{"formula": "ordered Ga0.125Al0.875N", "sg": "Cm", "case": "molybdenum in an interstitial position, ordered alloy, under the most favorable growth conditions for the defect, Δμ_Mo = -0.16 eV relative to the elemental phase", "xc": "r²SCAN with HSE06 band edges", "remark": "a lower state may be missing; the defect may not keep this charge in a larger cell; not checked against measurements", "defect formation energy at the valence band maximum (q = -3) [eV]": 26.44}
{"formula": "zincite (ZnO)", "case": "yttrium-for-zinc substitution, dopant-favourable growth limit, (Δμ_Y, Δμ_Zn) = (-4.76, 0) eV with respect to the elements", "xc": "r²SCAN with HSE06 band edges + a hydrogenic model with r²SCAN's band mass", "remark": "not checked against measurements", "defect formation energy at the valence band maximum (q = 0) [eV]": 1.04}
{"formula": "MgAl2O4 spinel", "sg": "Fd-3m", "case": "interstitial H, in the growth that favours it most, with chemical potentials relative to the elements of -0.71 eV for H", "xc": "r²SCAN with HSE06 band edges", "remark": "a lower state may be missing; not checked against measurements", "defect formation energy at the valence band maximum (q = +1) [eV]": -1.41, "defect formation energy at the valence band maximum (q = 0) [eV]": 3.96, "defect formation energy at the valence band maximum (q = -1) [eV]": 8.74, "formation energy for EF in the middle of the band gap [eV]": 2.18}
{"formula": "beta-Ga2O3", "sg": "C2/m", "case": "silver in an interstitial position, under the most favourable growth conditions for the dopant, Δμ_Ag = 0 eV relative to the elemental phase", "xc": "r²SCAN with HSE06 band edges", "remark": "a lower state may be missing; an unsure finite-size correction; not checked against measurements", "defect formation energy at the valence band maximum (q = +5) [eV]": -0.45, "defect formation energy at the valence band maximum (q = +3) [eV]": -0.60}
{"formula": "zincblende SiC", "case": "sodium-for-carbon substitution, dopant-favourable growth limit, (Δμ_Na, Δμ_C) = (-0.14, -0.59) eV with respect to the elements", "xc": "r²SCAN with HSE06 band edges", "remark": "not converged with the cell's size; not checked against measurements", "defect formation energy at the valence band maximum (q = +2) [eV]": 5.20, "defect formation energy at the valence band maximum (q = +1) [eV]": 6.88, "defect formation energy at the valence band maximum (q = 0) [eV]": 8.77, "formation energy for EF in the middle of the band gap [eV]": 7.42}
{"formula": "Al7BN8", "sg": "Cm", "case": "ruthenium-for-boron substitution, atomically ordered alloy, growth limit most favourable to defect formation, ruthenium and boron chemical potentials of 0 and -1.72 eV, respectively, measured from the elements", "xc": "r²SCAN with HSE06 band edges", "remark": "the host itself is unstable; the chemical potentials are unsure; not converged with the cell's size; not checked against measurements", "defect formation energy at the valence band maximum (q = +2) [eV]": -1.51, "defect formation energy at the valence band maximum (q = +1) [eV]": -0.61, "defect formation energy at the valence band maximum (q = 0) [eV]": 1.81, "defect formation energy at the valence band maximum (q = -1) [eV]": 4.87, "defect formation energy at the valence band maximum (q = -2) [eV]": 8.98, "defect formation energy at the valence band maximum (q = -3) [eV]": 14.22}
{"formula": "zinc-blende GeSi", "sg": "F-43m", "case": "Zr on Ge's site, in the growth that favours it most, with chemical potentials relative to the elements of -1.99 eV for Zr and 0 eV for Ge", "xc": "r²SCAN with HSE06 band edges", "remark": "not converged with the cell's size; not checked against measurements", "defect formation energy at the valence band maximum (q = +2) [eV]": 4.88}
{"formula": "ordered Sc0.125Al0.875N", "sg": "Cm", "case": "chromium in an interstitial position, ordered alloy, under the most favorable growth conditions for the defect, Δμ_Cr = 0 eV relative to the elemental phase", "xc": "r²SCAN with HSE06 band edges", "remark": "a lower state may be missing; an unsure finite-size correction; not checked against measurements", "defect formation energy at the valence band maximum (q = +4) [eV]": -3.10, "defect formation energy at the valence band maximum (q = +3) [eV]": -3.01, "defect formation energy at the valence band maximum (q = +2) [eV]": -0.52, "formation energy for EF in the middle of the band gap [eV]": 4.82}
{"formula": "ferroelectric LiTaO3", "sg": "R3c", "case": "Ti on Li's site, with the pure elements as reservoirs", "xc": "HSE06 hybrid DFT", "remark": "a hybrid suits this metal reservoir poorly; not checked against measurements", "defect formation energy at the valence band maximum (q = -1) [eV]": 6.78}
{"formula": "rutile MgF2", "sg": "P42/mnm", "case": "antimony-for-magnesium substitution, dopant-favourable growth limit, (Δμ_Sb, Δμ_Mg) = (0, -4.9) eV with respect to the elements", "xc": "r²SCAN with HSE06 band edges", "remark": "not checked against measurements", "defect formation energy at the valence band maximum (q = +1) [eV]": -3.14, "defect formation energy at the valence band maximum (q = 0) [eV]": 3.58, "defect formation energy at the valence band maximum (q = -1) [eV]": 11.48, "defect formation energy at the valence band maximum (q = -2) [eV]": 20.04, "formation energy for EF in the middle of the band gap [eV]": 1.59}
{"formula": "2H-MoTe2", "sg": "P63/mmc", "case": "Cl on Te's site, in the growth that favours it most, with chemical potentials relative to the elements of -1.7 eV for Cl and -0.35 eV for Te", "xc": "r²SCAN+rVV10 with HSE06 band edges", "remark": "not checked against measurements", "defect formation energy at the valence band maximum (q = +1) [eV]": 0.39, "formation energy for EF in the middle of the band gap [eV]": 0.99}
{"formula": "alpha-GeTe", "sg": "R3m", "case": "Br on Te's site, in the growth that favours it most, with chemical potentials relative to the elements of -1.08 eV for Br and -0.08 eV for Te", "xc": "r²SCAN+rVV10 with HSE06 band edges", "remark": "not checked against measurements", "defect formation energy at the valence band maximum (q = +1) [eV]": 0.82, "defect formation energy at the valence band maximum (q = -1) [eV]": 2.41, "formation energy for EF in the middle of the band gap [eV]": 1.19}